BEEF-vdW on rev-vdW-DF2 geometries predicts that an ordered monolayer of the carboxylic acid C19H38O2 (R-COOH → RCOO* + H*, R = octadecyl, H* on a surface anion) on rutile SnO₂, clean (110) surface (remark: not checked against measurements; sensitive to the slab's thickness; a small difference, which magnifies errors; at one density or more, not every molecule is bonded to the surface; at one density or more, protons moved, so the layer isn't quite the equation's product) has a reaction energy per added molecule (on going from 3.11 to 4.66 per nm², negative if favourable) of -1.6 eV.